First-principles data

* amorphous WO3, reaction W-O + H2S → W-SH + H-O of one molecule with one W-O bond, at one 1.81 Å bond picked as typical, with the attacked W bonded to 4 O, and the leaving O to 2 W at an angle of 124° to the bond, with the molecule beside it, before it reacts: r²SCAN+rVV10 (remark: a learned potential made the glass; its cells are open ones, with large voids) internuclear distance r between the attacked tungsten and the leaving oxygen 1.84 Å, W···S separation of the attacked centre and the guest molecule's S 2.81 Å, r(S_mol···H_transferred) 1.34 Å, distance between the leaving-group oxygen and the transferring hydrogen 3.35 Å